Formula & Symmetry & Method & Volume-normalized absorption cross section of a small nanosphere in water (400–700 nm) [μm²/μm³] & Volume-normalized absorption cross section of a small nanosphere in water (700–1350 nm) [μm²/μm³] \\
\hline
orthorhombic VRhIr2 & Cmcm & r2SCAN & 5.3 & 2.1 \\